First-principles data

film of zinc germanium arsenide (110) on AlGaAs<sub>2</sub>(100) [zincblende (110)] | r2SCAN+rVV10 (remark: not checked against measurements) | ΔE<sub>v</sub> (film relative to the substrate): 0.37 eV | ΔE<sub>c</sub> (film relative to the substrate): -0.41 eV
YB12 on ZnS(001) | DFT (r2SCAN) | γ<sub>int</sub>: 1.40 J m-2